DFT results

HSE06 hybrid DFT predicts that rhombohedral GaAsO3 (R3m, rhombohedral) has a calculated E_g^dir of 5.241 eV and a directionally averaged hole effective mass (harmonic mean) of 1.984 m0.

PBEsol+D3(BJ) predicts that Sr3Ga3Ge2SbO14 (P321) has a calculated E_g^dir of 3.331 eV.